First-principles data

hafnium carbide (HfC) in No. 225, single additional Rh atom, C-site kick-out, with the displaced C kept in the cell / DFT (r2SCAN) / Rh Bader charge -1.11 e / magnetic moment on the Rh atom 0 μ_B / relaxation volume 20.7 Å³ / minimum Rh-C distance 2.08 Å / minimum Rh-Hf distance 2.50 Å
the reaction Al(C2H5)3* → Al(C2H5)2* + C2H5* on Al-terminated Al3Ta(110) precovered with 2.9 N(CH3)2 per nm², 1.4 nm² cell / RPBE//rev-vdW-DF2 (remark: it may split as it lands; the layer rearranges into a higher form than its reference, and a lower one may exist; the reactant is unbound in this method, so this means little) / ETS − EIS, with the adsorbed reactant as initial state 1.33 eV
a Si vacancy near the interface of SiO2 on 4H-SiC(11-20), 6.8 Å into the 4H-SiC from interface 1, at a site bonded to 4 C / HISS (remark: one site in one model; the same calculation in HSE06 missed its lab check) / Hubbard U of the defect level, U_eff, with q = -2 as the middle charge state 0.36 eV / Hubbard U of the defect level, U_eff, with q = -3 as the middle charge state 0.53 eV
reactant complex of the gas-phase protolysis Al(CH3CH(CH3)O)(CH3)2 + CH3SH → Al(CH3S)(CH3)2 + CH3CH(CH3)OH, singlet state / ωB97X-D3(BJ) / separation of the hydrogen and oxygen atoms between which the reaction forms a bond 3.18 Å / Mayer bond order of the H–O bond formed in the reaction 0.00
(10-10) surface of AlN with one OH group bonded to each outermost aluminum and one hydrogen atom to each outermost nitrogen, band of the antisymmetric deformation of CH3 bonded to Si (6 modes per cell) at the reacting site after the step O-H* + SiMe3(NMe2) → O-SiMe3* + HNMe2, in-plane cell area of 0.9 nm² / DFT (PBEsol) (remark: not checked against measurements; the product may have lower forms) / IR intensity per cell with the field normal to the surface 6.8 km/mol
ordered In0.25Al0.75P in No. 215, point defect I_P, alloy with ordered site occupancies / r2SCAN with HSE06 band edges (remark: such peaks were too low in GaN) / vertical emission energy for radiative hole capture by the 0 state 1.68 eV
Si0.5Ge0.5(100) surface with OH on the Si atom and H on the Ge atom of every dimer, on alternating sides of the dimer row, etch step (*GeH)(*Si)2Si(OH) + HF(g) + HF(g) → (*GeH)(*Si)2SiF + HF(g) + H2O(g) (HF replacing OH, with a second HF as the proton's relay), Si site, nearest neighbors before the step: O 1.66 Å, Si 2.35 Å, Si 2.36 Å, Ge 2.47 Å, bond broken: 1.66 Å, cell area: 1.22 nm² / HSE06-D3(BJ)//r2SCAN+rVV10 with a CCSD(T) cluster correction (remark: not checked against measurements; one random arrangement of the alloy) / co-adsorption energy of the two reactant molecules (negative if bound) -1.26 eV / overall reaction energy (isolated reactants to isolated products) -0.38 eV / reaction energy before product desorption (relative to isolated reactants) -1.10 eV / product desorption energy (total for both gas molecules) 0.72 eV
ferroelectric Pca2_1 Hf0.5Zr0.5O2(001) film sandwiched between Ti-terminated TiN(111) electrodes under short-circuit conditions, 8 cation planes thick, ordered alloy, rock-salt TiN strained to fit the film, abrupt single-domain model, polarization counted from cubic fluorite, with Sc in place of all the outermost cations and 1/2 O removed for each outermost cation at its top interface, polarized toward the top interface, planes counted from the interface that the polarization points away from / r2SCAN+rVV10 (remark: not checked against measurements; the film became distorted at an interface) / Bader charge averaged over the cations in cation plane 7 2.65 e / Bader charge averaged over the cations in cation plane 8 1.76 e
a bilayer of α-In2Se3-type Ga2S3 (fourfold side up) on α-In2Se3-type Ga2S3 (fourfold side down) sliding from AbBcA BcAaB to AbBcA CaBbC stacking, sites lettered from the bottom, anions in capitals / rev-vdW-DF2 (remark: not checked against measurements; this method probably binds layers somewhat too strongly) / interlayer binding energy (in AbBcA BcAaB stacking) 17.37 meV/Å²
beta-Ga2O3 in C2/m, N on O's site next to Zn on Ga's site, charge +3, spin 1/2, on the Ga site with 4 O at a mean 1.84 Å and the O site with 3 Ga at a mean 1.91 Å, about Cs symmetry, nucleus: O with 1 Zn at 1.92 Å and 3 Ga at 1.94 to 2.00 Å, 2.6 Å from the atom with the most spin / hybrid DFT (HSE06) / ¹⁷O isotropic hyperfine coupling constant -1.97 MHz / A_dip(¹⁷O) (A∥ = A_iso + 2A_dip) -4.15 MHz / ¹⁷O nuclear quadrupole coupling e²Qq/h -1.58 MHz / electric field gradient asymmetry parameter 0.51 / atomic spin population (Voronoi partitioning) 0.022 electrons / p contribution to the site's PAW-sphere spin magnetisation 0.019 electrons
bare Ag(111) substrate, ordered monolayer of the carboxylic acid C12H22O2 (R-COOH → RCOO* + ½ H2, R = undec-10-enyl), packing density 5.56 molecules/nm², 2 per supercell / r2SCAN+rVV10 on rev-vdW-DF2 geometries (remark: not checked against measurements) / average reaction energy per adsorbate (uncoated surface and gas as reference, negative = favourable) -1.38 eV / substrate workfunction (WF) before SAM deposition 4.53 eV
Ta(cyclo[CCHCHCHCH])Cp adsorbed on N-terminated ε-TaN(10-11) / RPBE//rev-vdW-DF2 (remark: the same calculation in rev-vdW-DF2 missed its lab check; an adsorbate's ring lies on the surface, and has nearly left its metal) / E_form (ref. Ta(s), CH4(g), H2(g)) 11.04 eV
rutile germanium dioxide in No. 136, point defect Fe_Ge, global-minimum configuration found for each charge state / hybrid DFT (HSE06) (remark: not checked against measurements) / relaxation volume at charge -1, Fermi level at the top of the valence band 4.9 Å³ / relaxation volume in charge state -1 with the Fermi level at the conduction band minimum -3.5 Å³
free-standing (001) slab of monoclinic (P21/c) Hf0.5Zr0.5O2 with 6 cation layers, Hf and Zr in alternate planes, 2×1 cell, bare, doped with 2 Dy for Hf and 1 O vacancy per 53 Å² cell, dopants in the outermost cation layer at the face with the lower vacuum level before doping / r2SCAN on r2SCAN+rVV10 geometries (remark: the same calculation in r2SCAN+rVV10 missed its lab check) / segregation energy of Dy from the film's middle, negative if favorable -0.691 eV per Dy
ScAl in Pm-3m, Sb migration by the vacancy mechanism, on Sc's site, paired with a vacancy of Sc, rich limits set by the pure elements or spontaneous vacancies, ignoring other compounds / RPBE on r2SCAN geometries (remark: the same calculation in r2SCAN missed its lab check; the whole cell distorts, so it may depend on the cell's size; may not be converged with the cell's size; an upper bound; diffusion in real samples may be far faster) / Ea for diffusion, equilibrium cv, Sc-rich 1.55 eV / Ea for diffusion, equilibrium cv, Al-rich 0.68 eV
tantalum disilicide (TaSi2) in No. 180, vacancy-mediated migration of lanthanum, on the Si sublattice, in a pair with one Si vacancy / optB86b-vdW on r2SCAN geometries (remark: not checked against measurements) / Eb(solute–vacancy), with Eb > 0 for attraction 2.81 eV